compound; symmetry; case; method; remark; result
α-cristobalite SiO2(101) surface with 4.9 Si-H groups per nm²; -; reaction Si-H* + MoOCl4 → Si-Cl* + MoHOCl3, 1.63 nm² cell, gas at 10 Pa; transition-state theory on HSE06-D3(BJ)//r2SCAN+rVV10; r2SCAN+rVV10 missed its lab check on sticking probabilities; "log10 of the net rate per site in s⁻¹ at 150 °C, for this reaction in the absence of competing ones -6.6; log10 of the net rate per site in s⁻¹ at 250 °C, for this reaction in the absence of competing ones -5.5; log10 of the net rate per site in s⁻¹ at 350 °C, for this reaction in the absence of competing ones -4.7; log10 of the net rate per site in s⁻¹ at 450 °C, for this reaction in the absence of competing ones -4.1"
InGaZnO4; P2/m; H–vacancy complex (H(i)–V(Zn)), with its cations ordered, net spin 1 μB at charge +2 and 0 μB at charge +1; HISS; such values missed their lab check; "vertical emission energy for radiative electron capture at charge state +2 1.80 eV; vertical absorption energy for exciting a valence band electron to the defect at charge +2 2.24 eV"